Simulation summary

compound; space group; case; theory; remark; isotropic ²⁹Si hyperfine parameter A_iso [MHz]; ²⁹Si anisotropic HFCC A_aniso (A∥ = A_iso + 2A_aniso) [MHz]
beta-Si₃N₄; No. 176; titanium–hydrogen defect pair (Ti_Si–Hᵢ), charge 0, spin 1/2, about Cs symmetry, nucleus: Si with 4 N at 1.67 to 1.74 Å, 3.2 Å from the atom with the most spin; r2SCAN on HSE06 geometries; the isotropic part lacks core polarization; -35.9; -1.97